DFT results

| Crystal | Symmetry | Theory | Remark | Heat of formation [eV/atom] |
|---|---|---|---|---|
| Te$_{3}$Se$_{4}$ | C2/m, monoclinic | r²SCAN+D4 | doubtful: it includes the strain energy of another functional's geometry | 0.09 |
| TiGaBr$_{6}$ | R-3, rhombohedral | optB88-vdW | - | -1.36 |
| Ag$_{2}$RuBr$_{6}$ | R-3, rhombohedral | SevenNet-l3i5 (machine-learned potential) | doubtful: it includes the strain energy of another functional's geometry | -0.37 |
| PdCo$_{6}$ | C2/m, monoclinic | r²SCAN | doubtful: it includes the strain energy of another functional's geometry | 0.04 |